First-principles data

According to CHGNet 0.3.0 (machine-learned potential), cobalt digermanide (CoGe2) (space group Cmce) (+1% uniaxial strain along [100]) has a strain energy of 0.343 meV per atom and a tension-positive uniaxial stress of 0.558 GPa.
According to PBEsol, FeCo3N (space group Pm-3m) (-1.2% uniaxial strain along [110]) has a strain energy of 1.366 meV per atom and a tension-positive uniaxial stress of -3.630 GPa.
According to PET-MAD-S 1.6 (machine-learned potential), La9Co2NiBi3 (space group P-3m1) (+2.4% uniaxial strain along [1-100], other dimensions held) has a strain energy of 3.446 meV per atom and a tension-positive uniaxial stress of 1.480 GPa.
According to PBEsol, IGZO (InGaZnO4) (space group R3m) (+1.5% biaxial strain in the (10-10) plane, other dimensions held) has a strain energy of 5.582 meV per atom and a mean biaxial stress (tension positive) of 5.322 GPa.
According to PET-OMAD-S (machine-learned potential), CdHg3Te4 (space group I-42m) (+2% biaxial strain in the (100) plane, other dimensions held) has a strain energy of 6.835 meV per atom and a mean biaxial stress (tension positive) of 1.553 GPa.
At the LDA level, Ir3Co (space group I4/mmm) (-1% uniaxial strain along [001]) (remark: doubtful) shows a strain energy of 1.927 meV per atom and a tension-positive uniaxial stress of -4.776 GPa.
According to WC, SiC2N4 (space group Pn-3m) (+2% biaxial strain in the (001) plane) has a strain energy of -0.519 meV per atom and a mean biaxial stress (tension positive) of -0.210 GPa.
At the r2SCAN level, Ag2InSeS2 (space group Cc) (+2% biaxial strain in the (001) plane) shows a strain energy of 4.632 meV per atom and a mean biaxial stress (tension positive) of 1.586 GPa.
According to r2SCAN, HfCoGe (space group Pnma) (+1.2% biaxial strain in the (001) plane) has a strain energy of 3.445 meV per atom and a mean biaxial stress (tension positive) of 3.127 GPa.
According to SevenNet-0 (machine-learned potential), Cd5Zn2Se7 (space group R3m) (+0.5% biaxial strain in the (0001) plane) has a strain energy of 0.337 meV per atom and a mean biaxial stress (tension positive) of 0.382 GPa.
According to mBEEF, InAl5P3Sb3 (space group P3m1) (-0.8% biaxial strain in the (0001) plane) has a strain energy of 1.541 meV per atom and a mean biaxial stress (tension positive) of -1.167 GPa.
According to PET-OMat-S+D3(BJ) (machine-learned potential), Na4HgP2 (space group R-3m) (+0.75% uniaxial strain along [0001]) has a strain energy of 0.311 meV per atom and a tension-positive uniaxial stress of 0.517 GPa.
According to rev-vdW-DF2, Ge2BiSc3Te8 (space group Pm) (+0.5% uniaxial strain along [010]) has a strain energy of 0.125 meV per atom and a tension-positive uniaxial stress of 0.272 GPa.
At the GFN1-xTB (tight binding) level, Ge3Si4C3 (space group Cm) (+1% biaxial strain in the (100) plane) shows a strain energy of 2.017 meV per atom and a mean biaxial stress (tension positive) of 2.157 GPa.
At the PET-MAD-S 1.6 (machine-learned potential) level, RaPtCl6 (space group R-3m) (+0.75% biaxial strain in the (0001) plane) shows a strain energy of 0.268 meV per atom and a mean biaxial stress (tension positive) of 0.208 GPa.
At the PET-OMat-S (machine-learned potential) level, Mn2CoIn (space group F-43m) (+1.2% biaxial strain in the (001) plane) shows a strain energy of 0.355 meV per atom and a mean biaxial stress (tension positive) of 0.490 GPa.
According to r2SCAN, sodium antimony disulfide (NaSbS2) (space group C2/m) (-1.5% biaxial strain in the (001) plane) (remark: doubtful) has a strain energy of 3.305 meV per atom.
According to CHGNet 0.3.0 (machine-learned potential), Cd2Ge3O8 (space group C2/m) (-1.2% uniaxial strain along [100]) has a strain energy of 0.633 meV per atom and a tension-positive uniaxial stress of -1.324 GPa.
According to MACE-MPA-0 (machine-learned potential), KRuO3 (space group R-3) (+1.5% biaxial strain in the (0001) plane) has a strain energy of 4.631 meV per atom and a mean biaxial stress (tension positive) of 3.194 GPa.
At the r2SCAN level, Ba2Ge2AsP3 (space group C2) (+1.6% uniaxial strain along [001], other dimensions held) shows a strain energy of 2.018 meV per atom and a tension-positive uniaxial stress of 1.627 GPa.
According to r2SCAN, SrHg2Ga2 (space group P4/nmm) (+2% biaxial strain in the (110) plane) has a strain energy of 5.555 meV per atom and a mean biaxial stress (tension positive) of 1.812 GPa.
According to PET-OMAD-S (machine-learned potential), a 2D form of InGaSSe (+1.5% biaxial strain in its plane) has a strain energy of 2.717 meV per atom and a mean in-plane stress (σ_xx + σ_yy)/2 (negative in compression) of 0.573 N/m.
According to PBEsol, CuAg5 (space group Cmmm) (-3% biaxial strain in the (001) plane) has a strain energy of 11.17 meV per atom and a mean biaxial stress (tension positive) of -4.123 GPa.
According to CHGNet 0.3.0 (machine-learned potential), K4InBrCl4 (space group Cm) (-1.2% biaxial strain in the (001) plane) has a strain energy of 0.741 meV per atom and a mean biaxial stress (tension positive) of -0.288 GPa.